DFT results

compound	theory	remark	momentum relaxation time τm for holes [fs]	hole mobility parallel to the c axis of a uniaxial crystal [cm²/(V s)]	μp along the axis of maximum hole mobility, from full matrix elements [cm²/(V s)]	hole weighted mobility μw (mobility × DOS mass^(3/2)) [cm²/(V s)]	ab-plane hole mobility μh for tetragonal, trigonal or hexagonal symmetry [cm²/(V s)]	ambipolar charge-carrier mobility (μ_amb) [cm²/(V s)]
calcite-type indium borate	PBEsol, with HSE06's band energies	not converged	6	3	7	83	7	10.9